Simulation summary

We ran HSE06 hybrid DFT on an N atom (bonded to 2 Si at 1.66 to 1.71 Å with an angle of 151°; 2.8 Å from the defect's centre; 1.4 Å into the amorphous Si3N4 from the interface at the N face (000-1) of Al0.25Ga0.75N) at an N dangling bond (backed by two Ga and one Al) (charge -1; 0.7 Å into the Al0.25Ga0.75N from the interface at the N face (000-1) of Al0.25Ga0.75N) in a stack of Si3N4/Al0.25Ga0.75N structure with polar interfaces (remark: one small model of the interface; the defect has rebonded away from its first site) and found that its N IAO charge (ground state) is -1.18 e.
We ran HSE06 hybrid DFT on an N atom (bonded to 3 Si at 1.75 to 1.77 Å; 2.2 Å from the defect's centre; 4.4 Å into the amorphous Si3N4 from the interface) at interstitial H (charge -1; 4.6 Å into the amorphous Si3N4 from the interface) in a stack of Si3N4/Si(001) (remark: one small model of the interface) and found that its N IAO charge (ground state) is -1.09 e.
When an added N atom (bonded to 1 O at 1.30 Å and 2 In at 2.17 to 2.24 Å; 3.9 Å into the amorphous In2O3 from the interface) at an O vacancy with 2 N in place of 2 O beside it (charge +3; spin moment 1 μB; 1.0 Å into the amorphous In2O3 from the interface) in a stack of amorphous HfO2/amorphous In2O3 heterostructure is calculated with HSE06 hybrid DFT (remark: one small model of the interface; includes a wider rearrangement of the stack; an unsure alignment; atoms move off their sites; the defect has rebonded away from its first site), the N IAO charge (ground state) is -0.32 e.
When an N atom (bonded to 4 Ga at 1.98 to 2.13 Å and 1 Al at 2.21 Å; 4.9 Å from the defect's centre; 1.2 Å into the Al0.25Ga0.75N from the interface at the Ga face (0001) of GaN) at an N vacancy (charge +3; 6.1 Å into the Al0.25Ga0.75N from the interface at the Ga face (0001) of GaN) in a stack of commensurately strained Al0.25Ga0.75N on (0001) GaN is calculated with HSE06 hybrid DFT (remark: one small model of the interface; the alloy is an ordered stand-in), the N IAO charge (ground state) is -0.88 e.
We ran HSE06 hybrid DFT on an N atom (bonded to 1 F at 1.43 Å and 2 Si at 1.75 to 1.76 Å; bonded to the added F; 3.7 Å into the amorphous Si4O5N2 from the interface) at an N dangling bond (backed by two Si) with added F (charge 0; 3.7 Å into the amorphous Si4O5N2 from the interface) in a stack of Si4O5N2/Si(001) (remark: one small model of the interface) and found that its N IAO charge (ground state) is -0.58 e.
We ran HSE06 hybrid DFT on an N atom (bonded to 1 N at 1.33 Å and 2 Si at 1.74 to 1.79 Å; 2.6 Å from the defect's centre; 5.2 Å into the amorphous Si3N4 from the interface) at interstitial O (charge +1; spin moment 1 μB; 2.9 Å into the amorphous Si3N4 from the interface) in a stack of SiO2/Si3N4 interface (remark: one small model of the interface; atoms move off their sites) and found that its N IAO charge (ground state) is -0.57 e.
We ran HSE06 hybrid DFT on an N atom (bonded to 1 H at 1.01 Å, 1 Al at 1.91 Å and 2 Ga at 1.97 Å; bonded to the added H; 6.1 Å into the Al0.25Ga0.75N from the interface at the N face (000-1) of Al0.25Ga0.75N) at interstitial H (charge +1; 5.1 Å into the Al0.25Ga0.75N from the interface at the N face (000-1) of Al0.25Ga0.75N) in a stack of SiO2/Al0.25Ga0.75N structure with polar interfaces (remark: one small model of the interface) and found that its N IAO charge (ground state) is -0.85 e.